1. livingstonite HgSb4S8: r2SCAN+rVV10 formation energy -0.29 eV per atom
2. YMgAl in P-62m: DFT-r2SCAN formation energy -0.36 eV per atom